{"compound": "Li2Sm", "space_group": "P63/mmc", "method": "r²SCAN", "remark": "4f moments left out", "magnetic moment [μB/atom]": 0.00}